First-principles data

When a Li1 Pt2(0001) slab (P-3m1, No. 164) is calculated with r2SCAN+rVV10, the γ_surf is 0.88 J/m².
When an Al2 Fe4 Ta1 Ti1(103) slab (P4/mmm, No. 123) is calculated with r²SCAN, the γ_surf is 2.53 J/m².
We ran r²SCAN on a Mn1 Pd4(231) slab (I4/m, No. 87) and found that its γ_surf is 1.70 J/m².
We ran r2SCAN+rVV10 on a Bi1 Ca1 Cl1 O2(001) slab (I4mm, No. 107) (remark: may be polar) and found that its γ_surf is 0.85 J/m².
When a C2 Sb1 Sn1 Ti2 V1(0001) slab (P3m1, No. 156) is calculated with r²SCAN, the γ_surf is 0.07 J/m².
When a C15 NbCo2(311) slab (Fd-3m, No. 227) is calculated with r²SCAN, the γ_surf is 2.70 J/m².
When a B3 Re1 Ti1(170) slab (Cmcm, No. 63) is calculated with PBEsol, the γ_surf is 2.78 J/m².
When an ordered Ba0.5Sr0.5Si2(210) slab (Pnma, No. 62) is calculated with r2SCAN+rVV10, the γ_surf is 0.66 J/m².